{"formula": "Si2Cl6 on α-cristobalite SiO2(101) with 2.4 trimethylsiloxy and 2.4 OH groups per nm²", "case": "coverage 0.61 per nm², intact", "xc": "r²SCAN+rVV10", "remark": "distant slab atoms move, so it may depend on the cell's size; one of several forms of this termination", "E_def(surface) [eV]": 0.03, "adsorbate deformation energy [eV]": 0.04, "interaction energy of adsorbate and substrate frozen in their adsorbed geometries [eV]": -0.57, "non-local van der Waals contribution to the adsorption energy [eV]": -0.45}
{"formula": "O2 precursor or reactant on an unpassivated monoclinic HfO2(001) surface", "case": "coverage 0.95 per nm², intact", "xc": "r²SCAN+rVV10", "remark": "the surface is metastable, as it has a lower form", "E_def(surface) [eV]": 1.85, "adsorbate deformation energy [eV]": 1.22, "interaction energy of adsorbate and substrate frozen in their adsorbed geometries [eV]": -3.39, "non-local van der Waals contribution to the adsorption energy [eV]": -0.20, "ΔZPE of adsorption [eV]": 0.08, "highest harmonic vibrational frequency of the adsorbate [cm^-1]": 941}
{"formula": "pyrrole adsorbed on bare Si(100), with buckled dimers (p(2×2))", "case": "coverage 0.85 per nm², intact", "xc": "r²SCAN+rVV10", "E_def(surface) [eV]": 1.61, "adsorbate deformation energy [eV]": 6.50, "interaction energy of adsorbate and substrate frozen in their adsorbed geometries [eV]": -10.00, "non-local van der Waals contribution to the adsorption energy [eV]": -0.32}
{"formula": "MgCp2 adsorbed on amorphous Al2O3 with 7.2 OH per nm²", "case": "coverage 0.90 per nm², intact", "xc": "r²SCAN+rVV10", "remark": "partly dissociated, with a bond stretched by over 18%; one small patch, and a learned potential made the glass; the surface is metastable, as it has a lower form; a bond of the surface opens", "E_def(surface) [eV]": 2.49, "adsorbate deformation energy [eV]": 4.03, "interaction energy of adsorbate and substrate frozen in their adsorbed geometries [eV]": -8.19, "non-local van der Waals contribution to the adsorption energy [eV]": -0.65}